{"compound": "OH-terminated α-cristobalite SiO2(101) with 4.9 OH nm⁻² as single silanols", "system": "reaction O-B(OiPr)2* + H2O → O-B(OH)(OiPr)* + iPrOH (co-reactant's ligand exchange; following O-H* + B(OiPr)3 → O-B(OiPr)2* + iPrOH; the grafted B is bonded to one O of the surface), simulation box cross-sectional area: 1.63 nm2", "method": "transition-state theory on r2SCAN+rVV10", "remark": "this method missed its lab check on barriers; the products lie above the transition state", "log10 of the reaction rate per free site (s⁻¹) from the gas phase at 1 Torr and 100 °C": 0.6, "log10 of the reaction rate per free site (s⁻¹) from the gas phase at 1 Torr and 200 °C": 0.5, "log10 of the reaction rate per free site (s⁻¹) from the gas phase at 1 Torr and 300 °C": 0.5, "log10 of the reaction rate per free site (s⁻¹) from the gas phase at 1 Torr and 400 °C": 0.5, "base-10 logarithm of the forward reaction rate constant (s⁻¹) from the adsorbed complex at 100 °C": 3.8, "base-10 logarithm of the forward reaction rate constant (s⁻¹) from the adsorbed complex at 200 °C": 5.4}